a-In2O3 containing one V_O, simulation cell of 180 atoms, sample ID 6
functional: r2SCAN + transition-state theory
remark: a learned potential made the glass; not checked against measurements; corrected for the glass's own relaxation
log10 of the diffusivity's Arrhenius prefactor in cm²/s (charge +2, 100 to 400 °C): -1.0

Hf0.5Zr0.5O2 + 3.12 at.% Ba (cation basis), orthorhombic Pbca, antipolar, with 1.56% of O sites empty to balance the dopant charge, film constrained in plane to the (001) net of the polar phase, biaxially strained by -3%, own lowest-energy orientation, alloy modeled by one Zr16Hf15BaO63 SQS
functional: r2SCAN+rVV10
effective coordination number of O: 3.3
mean bond length of O: 2.130 Å

Ga(C3H4N2)2(OH)(H2O)3²⁺ (aq), octahedral, singlet, ligand bound by 2 ring N, protonated at ring N ×2; ligand, in any protonation state: pyrazole
functional: ωB97M-V/SMD//B3LYP-D4 with no outer waters
HOMO energy: -10.114 eV
LUMO energy (may be a diffuse state): 0.382 eV
continuum solvation energy: -802.5 kJ/mol
dipole moment (about the center of mass): 9.70 D

reaction Hf(N(CH3)2)2CpN* → Hf(N(CH3)2)CpN* + N(CH3)2* on Hf/N-terminated HfN(100)
functional: r2SCAN+rVV10//rev-vdW-DF2
remark: this method puts whole depositions too far uphill
reaction energy (each species adsorbed separately): -0.18 eV

lone Cu adatom on a coherently strained 2 ML Cu overlayer on Mo(110)
functional: RPBE
remark: not checked against measurements; the search for paths was incomplete; a lower route may have been missed; it may sink or react before it hops; the adatom is partly embedded, or the surface buckles under it; the added element's arrangement is assumed
hopping diffusion barrier in the easiest direction: 0.163 eV
hopping diffusion barrier in the second easiest direction: 0.164 eV
barrier for exchange with a surface atom: 0.146 eV

amorphous phase of In-Ga-Zn-O with 2:1:2 cation stoichiometry, Zn atom (bonded to 4 O; to 5 O without the defect; 3.37 Å from the defect) at an O vacancy (charge +2; the missing O was bonded to 2 In, 1 Ga and 1 Zn; nearest metals Ga at 1.6 Å, Zn at 2.1 Å, In at 2.6 Å, In at 2.8 Å and Zn at 3.4 Å)
functional: r²SCAN
remark: such values missed their lab check; a learned potential made the glass
quadrupole coupling C_Q of ⁶⁷Zn: 29.0 MHz
field-gradient asymmetry η: 0.15

ZrSiO4 (space group I41/amd, No. 141), complex of interstitial hydrogen and a substitutional fluorine impurity at the oxygen site, charge 0, C1 symmetry, local vibrational mode: the 2nd highest of 4, a bend or wag of H across its bond to Si
functional: r²SCAN
share of the mode's kinetic energy (on the defect's H): 0.96
share of the mode's kinetic energy (on the defect's F): 0.02
share of the mode's kinetic energy (on a nearby O): 0.02
angle of the motion from the c axis (for the defect's H): 51 degrees

HfO2 (amorphous) on WS2 (monolayer), W atom (bonded to 5 S at 2.37 to 2.41 Å; 2.4 Å from the defect's centre; 3.0 Å into the monolayer WS2 from the other interface) at an S vacancy (charge -1; spin moment 1 μB; 1.5 Å into the monolayer WS2 from the interface) in a stack
functional: PBEsol ΔSCF on HSE06+D3(BJ) geometries
remark: atoms' shifts narrowly missed their lab check; one small model of the interface
initial-state part of the W 4f shift (relative to the same atom without the defect): -0.73 eV
final-state (screening) part of the W 4f shift (relative to the same atom without the defect): -0.07 eV

amorphous Ga2O3, O atom (neighbours Ga at 1.82 Å (which has 4 O), Ga at 1.83 Å (4 O), Ga at 2.18 Å (5 O); 2.43 Å from the defect) at an O vacancy (charge +2; the missing O was bonded to 3 Ga; nearest metals Ga at 1.9 Å, Ga at 2.1 Å, Ga at 2.4 Å, Ga at 3.5 Å and Ga at 3.5 Å)
functional: r2SCAN with a full core hole
remark: such values missed their lab check; a learned potential made the glass
shift of the onset of the O K-edge absorption (relative to the same atom without the defect): -0.50 eV
shift of the centroid of the O K-edge absorption (relative to the same atom without the defect): -0.26 eV

fcc Co, substitutional niobium atom
functional: RPBE
remark: this method missed its lab check
change in formation energy at a hydrostatic volume change of -1.5%: 111 meV
change in formation energy at a hydrostatic volume change of +1.5%: -106 meV
change in formation energy at -2% biaxial strain in the (111) plane: 223 meV
change in formation energy at +2% biaxial strain in the (111) plane: -196 meV
change in formation energy at -1% strain under uniaxial stress along [100]: 20 meV
change in formation energy at +1% strain under uniaxial stress along [100]: -19 meV

Sn-doped antipolar orthorhombic Pbca ZrO2 with 6.25% of the cation sites occupied by Sn, film constrained in plane to the (001) net of the polar phase, biaxially strained by -2%, own lowest-energy orientation, alloy modeled by one Zr30Sn2O64 SQS
functional: HSE06 on r2SCAN+rVV10 geometries
remark: not checked against measurements
theoretical band gap (counting any defect levels): 5.3 eV

surface-hydroxylated m-HfO2(001) (7.6 OH_br/nm²), C atom (in C6H16HfN2; bonded to 3 H and N; one of 2 alike) of the adsorbed product of the step O-H* + O-Hf(NEtMe)3* → (O)2Hf(NEtMe)2* + HNEtMe (earlier: Hf(NEtMe)4 binds at O-H and loses NEtMe as HNEtMe), 0.95 nm⁻² coverage
functional: PBEsol ΔSCF on r2SCAN+rVV10 geometries
remark: not checked against measurements; the product may have lower forms
core-level C 1s binding-energy shift (relative to C bonded to 3 H and N in gaseous Hf(NEtMe)4, a mean over 4 such atoms): -0.40 eV

GaP, substitutional technetium impurity at the gallium site, charge state -1, total spin 1/2, approximate point group C3v
functional: PBEsol on HSE06 geometries
net spin on all the Ga atoms: 0.25 electrons
net spin on all the P atoms: 0.34 electrons
net spin on all the Tc atoms: 0.42 electrons

Rh(111) slab, initially bare, with I surface coverage of 1.3 atoms per square nanometre, removal of one surface atom as Rh(g), periodic surface cell, 0.75 nm² in area
functional: rev-vdW-DF2//r2SCAN+rVV10
remark: not checked against measurements; an upper bound; its electronic state is in doubt; r2SCAN+rVV10's magnetism here may be an artefact
removal energy (at the easiest site found, with any ligands taken from the surface): 7.21 eV

zinc-blende SiGe, substitutional tungsten impurity at the silicon site, an ordered alloy, charge 0, spin 1, about Td symmetry, nucleus: Ge with 3 Si at 2.40 Å and 1 W at 2.49 Å, 2.49 Å from the atom with the most spin, mean of 4 alike
functional: DD-PBE0 on HSE06 geometries
net spin on the atom (in its Voronoi cell): 0.017 electrons

reaction 29 NiSi(s) + Ni(EtCp)2(g) → 15 Ni2Si(s) + 14 SiC(s) + 9 H2(g)
functional: optB88-vdW//rev-vdW-DF2
remark: this method missed its lab check, putting depositions too far uphill
electronic reaction energy: -5.09 eV
reaction free energy with each gas at 1 bar (200 °C): -10.76 eV
reaction free energy with each gas at 1 bar (300 °C): -11.56 eV
reaction free energy with each gas at 1 bar (400 °C): -12.34 eV

monoclinic (P21/c) HfO2 with Mg on 6.25% of the cation sites and Ta on 12.5% of the cation sites, stress-free, one quasi-random Hf26Ta4Mg2O64 cell
functional: r2SCAN+rVV10
remark: not checked against measurements
energy relative to the polar Pca21 phase: -57.2 meV per formula unit

amorphous phase of In-Ga-Zn-O with 5:1:6 cation stoichiometry, In atom (bonded to 5 O; 3.81 Å from the defect) at an O vacancy holding two H (charge +2; as one H on metal and a hydroxyl; the missing O was bonded to 2 In and 1 Ga; nearest metals Ga at 1.8 Å, In at 2.3 Å, In at 2.4 Å, Zn at 3.4 Å and Zn at 3.7 Å)
functional: r²SCAN
remark: not checked against measurements; a learned potential made the glass; without the cell's charged background, about 0.2 eV higher per unit of positive charge; with the core hole its sign may differ
initial-state In 1s binding-energy shift (relative to its element's mean in the defect-free film): 0.29 eV
initial-state In 1s binding-energy shift (relative to the same atom without the defect): -0.01 eV

wurtzite AlN (space group P63mc), Ca on Al's site next to Ge on Al's site, charge -1, spin 1/2, about C1 symmetry
functional: DD-PBE0 on HSE06 geometries
remark: this charge is never the stable one
net spin on all the Al atoms: 0.18 electrons
net spin on all the Ca atoms: 0.00 electrons
net spin on all the Ge atoms: 0.28 electrons
net spin on all the N atoms: 0.53 electrons

free-standing (100) slab of polar orthorhombic (Pca21) Hf0.5Zr0.5O2 with 6 cation layers, polarization along c, layer-ordered Hf/Zr, 1×2 surface cell, clean faces, 1 Zn on Hf sites and 1 O vacancy per 51 Å², dopants in the surface cation layer on the side whose vacuum level was lower in the undoped film
functional: r2SCAN+rVV10
remark: this method missed its lab check; the doped film is only metastable with the dopants in the middle; includes a rearrangement of a face with the dopants in the middle
segregation energy from the film's middle (negative if favorable): -1.676 eV per Zn

tetragonal P42/nmc ZrO2 (100) film sandwiched between Ni(001) electrodes under short-circuit conditions, 8 cation planes, clamped to the polar-phase lattice, pseudocubic indexing, fourfold axis in-plane along the polar phase's long axis, fcc nickel electrodes lattice-matched to the film, ideally abrupt, monodomain
functional: HSE06 band edges on the r2SCAN+rVV10 line-up
remark: this method missed its lab check
electron barrier (mean of both interfaces): 1.42 eV
hole barrier (mean of both interfaces): 4.34 eV

ZrHfO4 (space group Pc, No. 7), substitutional iron impurity at the hafnium site, spin magnetic moments of 5 and 4 μB in charge states -1 and -2, respectively
functional: r²SCAN
remark: the host also self-traps holes; such energies were too low in their lab check
vertical emission energy if radiative (hole capture at charge -2): 2.11 eV
vertical photoionization energy (hole release from charge -1): 3.76 eV

amorphous ternary oxide containing indium and zinc in a mole ratio of 2 to 1, O atom (neighbours In at 2.01 Å (which has 5 O), In at 2.08 Å (5 O), In at 2.13 Å (6 O); 3.47 Å from the defect) at an O vacancy holding one H (charge +1; as H on metal; the missing O was bonded to 2 In and 1 Zn; nearest metals Zn at 1.8 Å, In at 2.1 Å, In at 2.6 Å, In at 3.7 Å and Zn at 3.8 Å)
functional: r2SCAN ΔSCF
remark: not checked against measurements; a learned potential made the glass; includes a lasting rearrangement of the glass; without the cell's charged background, about 0.2 eV higher per unit of positive charge
core-level O 1s binding-energy shift (relative to its element's mean in the defect-free film): 0.02 eV

Ni3Al (space group Pm-3m), randomly placed Al atoms on Ni sites, 2.9 per 100 lattice sites, or 4% of the Ni sites, begun with parallel moments
functional: GGA-PBEsol
remark: any ferromagnetism of this host is weak, and may not be real
mean size of an atom's magnetic moment: 0.09 μB
largest size of an atom's magnetic moment: 0.23 μB

bare Si(100) p(2x2) slab with tilted dimers, one impact of a neutral 50 eV Ar atom, incident at 75° from the normal, on a line that passes 0.90 Å from Si at the top and 1.96 Å from Si 0.7 Å below the top, slab at 0 K
functional: RPBE on r2SCAN geometries
remark: not checked against measurements; one trajectory, not a mean; too near zero to tell its sign
lasting energy change (of the relaxed slab and whatever left it, at rest, over the untouched slab and the free projectile): 0.36 eV

cluster of 4 Sb atoms on a single layer of 1T-PtSe2, lowest-energy structure found, unreacted with the surface
functional: GGA-PBEsol
remark: the same calculation in r2SCAN+rVV10 missed its lab check; the intact adatom is only metastable
binding energy per atom against isolated adatoms (positive if bound): 1.80 eV
energy to detach one atom as an isolated adatom: 2.83 eV

polar orthorhombic (Pca21) Hf0.5Zr0.5O2 with Ge on 6.25% of the cation sites and Ti on 6.25% of the cation sites, stress-free, one quasi-random Hf14Zr14Ge2Ti2O64 cell, uniform polarization reversal through the tetragonal structure
functional: r2SCAN+rVV10
remark: not checked against measurements
switching barrier: 26.1 meV per formula unit
energy of the reversed state relative to the start, with the dopants left in place: 9.3 meV per formula unit
spontaneous polarization (half the charge switched along c): 42.3 μC/cm²

P on Si's site near the interface of SiO2 on Si(001) (model 3), located in Si, interface 1 at a distance of 7.7 Å
functional: HISS
remark: one site in one model; the same calculation in HSE06 missed its lab check
transition level above valence band of Si (+1/0): 1.39 eV

InGaZnO4 (amorphous), reaction Ga-O + CH3OH → Ga-OCH3 + H-O of one molecule with one Ga-O bond, local geometry of one site picked for a low-energy final state: 1.84 Å bond from the attacked Ga (4 O ligands) to the leaving O (bound to 2 Ga and 1 Zn, angles to the bond 111° and 123°)
functional: rev-vdW-DF2 on r2SCAN+rVV10 geometries
remark: the same calculation in r2SCAN+rVV10 missed its lab check on reaction energies; a learned potential made the glass; other bonds change too; the search is unsure in glasses with a metal
reaction energy (from the free gas and the empty glass, negative if favourable): 0.36 eV

7.6×10²⁰ cm⁻³ B-doped SiC (polytype 3C, F-43m, Si-site dopant fraction 1.56%), neutral dopants on a regular lattice, r2SCAN cell of the dopant-free crystal, SOC off
functional: r²SCAN
remark: the same calculation in HSE06 missed its lab check
theoretical change in the band gap (undoped host with as many holes in jellium): 0.019 eV
optical effective mass (undoped host with as many holes in jellium): 0.690 m_e
unscreened plasma energy (undoped host with as many holes in jellium): 1.23 eV

the reaction TaH(Cp)* → TaH* + (Cp)* on N-terminated ε-TaN(10-11)
functional: RPBE//rev-vdW-DF2
remark: this method puts whole depositions too far uphill
reaction energy (each species adsorbed separately): 1.81 eV

layered hexagonal GaN co-doped with 8.33 cat% Ca and 8.33 cat% Ti, held flat, Ga40Ca4Ti4N48 SQS supercell, one configuration, coherent with wurtzite (0001) at +2% biaxial strain
functional: HSE06 on r2SCAN+rVV10 geometries
remark: not checked against measurements
highest filled level relative to the wurtzite film's (aligned at the anions): 0.47 eV
lowest empty level relative to the wurtzite film's (aligned at the anions): 0.24 eV